Calculated properties

HISS run on quartz (SiO2) (space group P3221), iron interstitial defect, net spin 4 μB at charge +2 and 3 μB at charge +1 (remark: such values missed their lab check) finished: vertical emission energy if radiative (electron capture at charge +2) = 3.33 eV, vertical photoionization energy (electron release from charge +1) = 5.67 eV, vertical emission energy if radiative (hole capture at charge +1) = 3.31 eV, vertical photoionization energy (hole release from charge +2) = 5.65 eV
HISS run on monoclinic HfO2, niobium atom occupying a hafnium lattice site next to an oxygen vacancy, on the O site with 3 Hf neighbours at a mean 2.08 Å, net spin 1 μB at charge +2 and 0 μB at charge +1 (remark: a lower electronic state was found; the host also self-traps holes; such values missed their lab check) finished: vertical emission energy if radiative (hole capture at charge +1) = 3.06 eV, vertical photoionization energy (hole release from charge +2) = 5.46 eV
HISS run on zinc-blende GaP (space group F-43m), Tc on Ga's site, net spin 1 μB at charge +1 and 0 μB at charge 0 (remark: such values missed their lab check) finished: vertical emission energy if radiative (electron capture at charge +1) = 2.08 eV, vertical photoionization energy (electron release from charge 0) = 2.29 eV, vertical emission energy if radiative (hole capture at charge 0) = 0.25 eV, vertical photoionization energy (hole release from charge +1) = 0.46 eV
HISS run on zinc blende Si0.5Ge0.5, nickel atom occupying a silicon lattice site, an ordered alloy, net spin 2 μB at charge 0 and 1 μB at charge -1 (remark: the same atoms are lower as another defect; the spin is unsure; such values missed their lab check) finished: vertical emission energy if radiative (electron capture at charge 0) = 0.77 eV, vertical photoionization energy (electron release from charge -1) = 1.07 eV, vertical emission energy if radiative (hole capture at charge -1) = 0.28 eV, vertical photoionization energy (hole release from charge 0) = 0.58 eV
HSE06 hybrid DFT run on 4H-SiC (space group P63mc), vacancy of C next to a vacancy of C, on the hexagonal site of C and the quasi-cubic site of C, net spin 0 μB at charge +2 and 1 μB at charge +1 (remark: such energies were too low in their lab check) finished: vertical emission energy if radiative (electron capture at charge +2) = 1.29 eV, vertical photoionization energy (electron release from charge +1) = 2.38 eV, vertical emission energy if radiative (hole capture at charge +1) = 0.76 eV, vertical photoionization energy (hole release from charge +2) = 1.85 eV
r2SCAN meta-GGA run on β-Si3N4, manganese atom occupying a silicon lattice site, net spin 2 μB at charge +1 and 3 μB at charge 0 (remark: such energies were too low in their lab check) finished: vertical emission energy if radiative (electron capture at charge +1) = 3.74 eV, vertical photoionization energy (hole release from charge +1) = 1.24 eV
HSE06 hybrid DFT run on GaN, palladium atom occupying a gallium lattice site, net spin 2 μB at charge +1 and 3 μB at charge 0 (remark: such energies were too low in their lab check) finished: vertical emission energy if radiative (electron capture at charge +1) = 2.14 eV, vertical photoionization energy (electron release from charge 0) = 3.11 eV, vertical emission energy if radiative (hole capture at charge 0) = 0.10 eV, vertical photoionization energy (hole release from charge +1) = 1.07 eV
HISS run on InGaZnO4 (space group P2/m), Cr on Ga's site, with its cations ordered, net spin 2 μB at charge +1 and 3 μB at charge 0 (remark: such values missed their lab check) finished: vertical emission energy if radiative (electron capture at charge +1) = 0.36 eV, vertical photoionization energy (electron release from charge 0) = 3.39 eV, vertical emission energy if radiative (hole capture at charge 0) = 0.66 eV, vertical photoionization energy (hole release from charge +1) = 3.68 eV
HSE06 hybrid DFT run on alpha-Al2O3 (space group R-3c), osmium atom occupying an aluminum lattice site, net spin 2 μB at charge +1 and 1 μB at charge 0 (remark: such energies were too low in their lab check) finished: vertical emission energy if radiative (electron capture at charge +1) = 3.55 eV, vertical photoionization energy (electron release from charge 0) = 5.64 eV, vertical emission energy if radiative (hole capture at charge 0) = 2.48 eV, vertical photoionization energy (hole release from charge +1) = 4.57 eV
DD-r²SCAN run on Si, substitutional zinc next to an iron interstitial defect, net spin 4 μB at charge 0 and 3 μB at charge -1 (remark: such values missed their lab check) finished: vertical emission energy if radiative (electron capture at charge 0) = 0.35 eV, vertical photoionization energy (electron release from charge -1) = 0.52 eV, vertical emission energy if radiative (hole capture at charge -1) = 0.63 eV, vertical photoionization energy (hole release from charge 0) = 0.80 eV
HSE06 hybrid DFT run on monoclinic ZrO2 (space group P21/c), Hg on Zr's site, net spin 0 μB at charge +2 and 1 μB at charge +1 (remark: such energies were too low in their lab check) finished: vertical emission energy if radiative (electron capture at charge +2) = 3.52 eV
r2SCAN meta-GGA run on ZnO, nitrogen atom occupying an oxygen lattice site, net spin 1 μB at charge 0 and 0 μB at charge -1 (remark: this level is far from its measurements; such energies were too low in their lab check) finished: vertical emission energy if radiative (electron capture at charge 0) = 0.08 eV, vertical photoionization energy (electron release from charge -1) = 1.04 eV, vertical emission energy if radiative (hole capture at charge -1) = 0.22 eV, vertical photoionization energy (hole release from charge 0) = 1.18 eV
HSE06 hybrid DFT run on beta-Ga2O3, nitrogen interstitial defect, net spin 1 μB at charge 0 and 0 μB at charge -1, in a metastable form at charge -1 (remark: the host also self-traps holes; such energies were too low in their lab check) finished: vertical emission energy if radiative (hole capture at charge -1) = 2.41 eV
DD-r²SCAN run on InP, gallium atom occupying a phosphorus lattice site, net spin 3 μB at charge +1 and 2 μB at charge 0 (remark: the same atoms are lower as another defect; the spin is unsure; such values missed their lab check) finished: vertical emission energy if radiative (electron capture at charge +1) = 0.72 eV, vertical photoionization energy (electron release from charge 0) = 1.27 eV, vertical emission energy if radiative (hole capture at charge 0) = 0.21 eV, vertical photoionization energy (hole release from charge +1) = 0.76 eV